Simulation summary

At the DFT (PBEsol) level, Mn_Nb at the 71° mixed 1/2⟨111⟩ dislocation in Nb (space group Im3̄m) (Burgers vector b = 1/2⟨111⟩, ξ = ⟨111⟩, glide on (110), linear defect density of 1 per 8.5 Å) shows a distance from Mn to its nearest atom (in the bulk) of 2.74 Å and a Löwdin charge of Mn (in the bulk) of 0.33 e.